La2Ni3AuSi4 (P-4m2, tetragonal) was studied in DFT (r2SCAN), where its absolute value of eQV_zz/h at the gold nucleus equals 102 MHz and its highest ν_NQR(Au) equals 50.9 MHz.

ZnMn3O10 (P1, triclinic) was studied in r²SCAN+U+rVV10, where its in-plane electron mass equals 8.4 m_0, its electron effective mass mn* (density of states) equals 4.5 m_0, its conduction-band effective DOS at 300 K equals 2.4e+20 cm⁻³, its ΔE to next CB (same spin) equals 0.22 eV, its energy distance to the bottom of the conduction band of opposite spin equals 0.33 eV and its valence band DOS mass equals 15 m_0.

Hg2ZnCl6 (C2/c, monoclinic) was studied in r²SCAN+rVV10, where its electric field gradient Vzz at Hg equals -36.8 ×10²¹ V/m², its η of the EFG at Hg equals 0.34, its absolute value of eQV_zz/h at the mercury nucleus equals 344 MHz and its highest ν_NQR(Hg) equals 175 MHz.

Within DFT (r2SCAN), Ba4Ti2IrO10 (Cmce, orthorhombic) is found to have an electric field gradient Vzz at Ir of -29.3 ×10²¹ V/m² and a η of the EFG at Ir of 0.73.

The point defect N_O in shcherbinaite (V2O5) (site 4e at 0.25 0.57 1.0, in the growth that favours it most) was studied in r²SCAN+rVV10 with HSE06 band edges, where its formation energy at the VBM for charge state +2 equals 0.16 eV.

Within GW (G0W0@HSE06), BiCuS (P1, triclinic) is found to have a calculated lowest direct bandgap of 0.24 eV, a Z_VBM of 0.68 and a Z(CBM) of 0.71.

TaPd4Au3 (C2/m, monoclinic) was studied in DFT (r2SCAN), where its η of the EFG at Ta equals 0.33.

Within hybrid DFT (HSE06), Na3DyBi2Se6 (C2/m, monoclinic) (remark: 4f levels left out) is found to have a calculated band gap with SOC of 1.77 eV and a calculated Eg^dir (with SOC) of 2.04 eV.

MnP4O11 (P2_1/c, monoclinic) (at 300 K) was studied in r²SCAN+U, where its percent 4-phonon contribution to τ⁻¹ of heat-carrying phonons equals 12 and its percentage contribution of tunneling to thermal conductivity equals 38.

Within DFT (r2SCAN), FeCr2SeS3 (Cm) is found to have a ⟨q_Bader⟩(Fe) of 1.11 e, a ⟨q_Bader⟩(Cr) of 1.36 e, a ⟨q_Bader⟩(Se) of -0.89 e and a ⟨q_Bader⟩(S) of -0.98 e.

Rb4CuAuP2 (C2/m) was studied in r²SCAN+rVV10, where its electric field gradient Vzz at Au equals -59.7 ×10²¹ V/m², its η of the EFG at Au equals 0.04, its absolute value of eQV_zz/h at the gold nucleus equals 790 MHz and its highest ν_NQR(Au) equals 395 MHz.

LiNpSnCl6 (P-31c, trigonal) was studied in r²SCAN+rVV10 shifted to the HSE06 gap, where its ordinary-ray index of refraction at a wavelength of 589 nm equals 1.94 and its refractive index along the c axis at 589 nm equals 1.92.

Sr2NiOsO6 (R-3) was studied in hybrid DFT (HSE06), where its calculated Eg equals 0.68 eV.

Within HSE06 + SOC, Ba2MgAsP (Cmc21) is found to have an intrinsic thermopower at 600 K with a scattering rate proportional to the density of states of -692 μV/K.

CaMg2Ir (Pnma, orthorhombic) was studied in DFT (r2SCAN), where its electric field gradient Vzz at Ir equals 10.4 ×10²¹ V/m², its η of the EFG at Ir equals 0.33, its absolute value of eQV_zz/h at the iridium nucleus equals 205 MHz and its highest ν_NQR(Ir) equals 105 MHz.

Within r²SCAN+rVV10, HgGa2Te3Se (P1, triclinic) is found to have an electric field gradient Vzz at Hg of 5.37 ×10²¹ V/m², a η of the EFG at Hg of 0.99, an absolute value of eQV_zz/h at the mercury nucleus of 50.2 MHz and a highest ν_NQR(Hg) of 29.0 MHz.

Mn2Rh2O7 (Fd-3m) was studied in DFT (r2SCAN), where its stiffness constant D in the magnon dispersion E = Dq² equals 517 meV Å² and its exchange stiffness constant equals 11 pJ/m.

BaGa3 (P6_3/mmc, hexagonal) was studied in DFT (r2SCAN), where its daylight transmission at 10 nm thickness equals 26 %.

Within DFT (r2SCAN), Pd5PtAu2 (Pbam, orthorhombic) is found to have an electric field gradient Vzz at Pt of 6.13 ×10²¹ V/m², a η of the EFG at Pt of 0.32, an electric field gradient Vzz at Au of 0.72 ×10²¹ V/m², a η of the EFG at Au of 0.24, an absolute value of eQV_zz/h at the gold nucleus of 9.56 MHz and a highest ν_NQR(Au) of 4.83 MHz.

Within r²SCAN + SOC, ScHfCo (C2/m, monoclinic) is found to have a Sc orbital magnetic moment (spin quantization axis along [0.14 0 1]) of 0.008 μB, a Hf orbital magnetic moment (spin quantization axis along [0.14 0 1]) of -0.018 μB, a Co orbital magnetic moment (spin quantization axis along [0.14 0 1]) of 0.044 μB and a m_orb(Co) for M ∥ b of 0.040 μB.

Within r²SCAN+rVV10, Ba3Pd (Imm2, orthorhombic) is found to have a worst-axis resistivity scaling figure of merit ρ0 × λ of 98.1 ×10⁻¹⁶ Ω m² and a charge-current spin polarization Pj of -9 %.

Within DFT (r2SCAN), the 197Au Mössbauer spectrum of Sr2Ir3AuGe4 (P-4m2) is found to have an Au quadrupole splitting of 1.85 mm/s, an electric field gradient Vzz at Au of 17.5 ×10²¹ V/m² and a η of the EFG at Au of 0.00.

Within r²SCAN + SOC, TiFe3Co4 (Pmmm) is found to have an orbital moment per Ti atom (M ∥ a) of -0.018 μB and a m_orb(Ti) for M ∥ b of -0.015 μB.

P-type transport in Bi2Te2O5(TeO3)2 (P2_1/c, monoclinic) was studied in r²SCAN + SOC (remark: The holes are so heavy that they may hop rather than move in bands, which the calculation assumes), where its Seebeck coefficient S at T = 900 K and doping concentration 1e+18 cm⁻³ equals 778 μV/K, its Seebeck coefficient S at T = 900 K and doping concentration 1e+19 cm⁻³ equals 579 μV/K, its Seebeck coefficient S at T = 900 K and doping concentration 1e+20 cm⁻³ equals 381 μV/K and its Seebeck coefficient S at T = 900 K and doping concentration 1e+21 cm⁻³ equals 184 μV/K.